DFT results

rhombohedral AlBN₂ (R3m, #160), (0001)-plane biaxial strain: +0.8% by HSE06@PBE => computed energy gap 4.50 eV